DFT results

| formula | symmetry | case | expt. | theory | remark | result |
|---|---|---|---|---|---|---|
| AlB4Nb | Pmmm | biaxial ε∥ = +1.2%, (100) plane | - | r2SCAN+rVV10 | - | calculated band gap 0.00 eV |
| Al3AsP2 | P3m1 | uniaxial ε_[0001] = +1%, ε⊥ = 0 | - | GGA-PBEsol | - | strain energy per atom 1.028 meV per atom; σ (uniaxial, tension positive) 1.613 GPa |
| L12 Ni3Ge | Pm-3m | at 6 GPa | - | SCAN | doubtful | density of states within about 0.2 eV of the Fermi energy 0.481 states/eV per atom |
| Ge3Si7 | Imm2 | under 4 GPa pressure | - | GGA-PBEsol | - | lattice constant a 3.835 Å; b lattice parameter 3.837 Å; cell length c 27.06 Å; mass density 3.457 g/cc; mean nearest-neighbor separation 2.337 Å; shortest Si–neighbor distance in the first coordination shell 2.325 Å |
| lead zirconate titanate 50/50 | I4mm | - | - | GGA-PBE | doubtful | cell length c 8.660 Å |
| fluorite-type SrCl2 | Fm-3m | - | band gap 7.5 eV | GGA-PBE | - | calculated min. direct gap 5.521 eV |
| TaVO5 | C2/m | - | - | GGA-PBE | - | formation energy from the elements -2.49 eV atom⁻¹ |
| Pb4SSeTe2 | R3m | biaxial ε∥ = +3%, (0001) plane | - | DFT-LDA | - | lattice strain perpendicular to the (0001) planes -3.425 % |
| V3ReS4Se4 | P-6m2 | - | - | PBE+D3(BJ) | - | density of states within about 0.4 eV of the Fermi energy 0.540 states/eV per atom; near-EF spin polarization -4.50 %; maximum site-projected spin moment 0.811 μB |
| GaBP2 | I212121 | - | - | WC | doubtful: it includes the strain energy of another functional's geometry | relative energy E_rel (reference: P-4m2 ordering) -53.59 meV per atom |
| Mg2SSe | P4/mmm | -0.75% uniaxial strain along [110] | - | GGA-PBEsol | - | electron effective mass m* 0.31 m_0 |
| Ga2Ru | Fddd | - | - | MACE-MPA-0 (machine-learned potential) | - | volume 14.4 Å^3/atom |
| tungsten semicarbide | P-31m | biaxial ε∥ = +3%, (0001) plane | - | PET-OMAD-S (machine-learned potential) | - | strain energy per atom 23.80 meV per atom; avg. in-plane stress (+ = tension) 10.51 GPa |
| lead dibromide | - | two-dimensional crystal | - | revPBE | - | mean in-plane stiffness (2D Young's modulus) 14.62 N/m |
| wurtzite GaAs | P63mc | - | GaAs (F-43m): shear modulus 46.6 GPa, Young's modulus 124 GPa, Knoop hardness 750 kgf/mm², or 7.35 GPa (300 K), longitudinal speed of sound 5.24 km/s; GaAs (sphalerite, F-43m): Poisson's ratio 0.29 | GFN1-xTB (tight binding) | - | Voigt–Reuss–Hill shear modulus 29.91 GPa; Young's modulus (Voigt–Reuss–Hill average) 76.13 GPa; total energy per atom referenced to the zinc-blende (B3) structure 4.25 meV per atom; Poisson's ratio νH in the Hill approximation 0.273; Vickers hardness (empirical model) 4.516 GPa; polycrystalline longitudinal elastic wave velocity vl 4.381 km/s |
| Ga2In2SeTe3 | Pmm2 | under 4.5 GPa pressure | - | GGA-PBEsol | - | volume 24.1 Å^3/atom |
| rhodium monosilicide | P21/c | ε_[001] = -3.6%, uniaxial | - | optB86b-vdW | doubtful: the average over energy may be far from the value at the Fermi level itself, and can even change the other way | density of states within about 0.2 eV of the Fermi energy 0.085 states/eV per atom |
| Br6Cs3Y | Fm-3m | under 1.5 GPa pressure | - | PBE0 | - | calculated min. direct gap 6.133 eV |
| CsCl-type MgSc | - | ε_[110] = -1.6%, uniaxial | - | GGA-PBEsol | - | volume 22.4 Å^3/atom |
| AgAsCl6Cs2 | Fm-3m | lattice parameters set to Cs2AgSbCl6 values | - | GGA-PBE | - | mean nearest-neighbor separation 2.848 Å; mean distance d_avg of the 6 nearest atoms from the As site 2.564 Å |
| AlGa3In2N6 | P31m | - | - | GGA-PBEsol | - | formation energy from the elements -0.50 eV atom⁻¹ |
| AlInSe3 | Cm | - | - | SCAN | - | formation energy from the elements -0.73 eV atom⁻¹ |
| CdI2-type hafnium(IV) selenide | - | biaxial ε∥ = -1.5%, (0001) plane | - | rev-vdW-DF2 | - | volume 24.7 Å^3/atom |
| Br4CaCd | P2/m | ε_[001] = +1.5%, uniaxial | - | HSE06@PBE | - | calculated band gap 4.10 eV |
| CrFeNi2P2 | P-62m | (0001) plane strained biaxially by +3%, remaining dimensions unchanged | - | GGA-PBE | - | magnetization M 0.72 μ_B/atom |
| CrMnBi2 | Pnnm | - | - | r2SCAN meta-GGA | doubtful: it includes the strain energy of another functional's geometry | formation energy from the elements 0.10 eV atom⁻¹ |
| KLaO2 | R-3m | biaxial ε∥ = +3.6%, (10-10) plane | - | GGA-PBE | - | strain energy per atom 18.51 meV per atom; avg. in-plane stress (+ = tension) 4.075 GPa |
| lithium aluminum diselenide | R-3m | - | - | DFT-LDA | - | lowest zone-center optical phonon frequency (negative if imaginary) 111.2 cm⁻¹ |
| bcc niobium metal | - | - | longitudinal speed of sound 4900 m/s (bcc), transverse speed of sound 2092 m/s (293 K), Debye temperature 277 K (low-temperature limit) | GFN1-xTB (tight binding) | - | polycrystalline longitudinal elastic wave velocity vl 4.269 km/s; transverse wave speed cT in a polycrystalline solid 2.090 km/s; Debye temperature ΘD from the average sound velocity 261.5 K |
| GeO4Ti | P21 | - | - | HSEsol | - | calculated band gap 5.87 eV |
| TaNbAsP | Imm2 | +0.8% uniaxial strain along [010] | - | r2SCAN+rVV10 | - | calculated band gap 0.00 eV |
| CaGe2Ni2 | I4/mmm | lattice parameters set to CaNi2Si2 values | - | GGA-PBEsol | - | product of resistivity and electron mean free path along the c direction 10.36 10⁻¹⁶ Ω m² |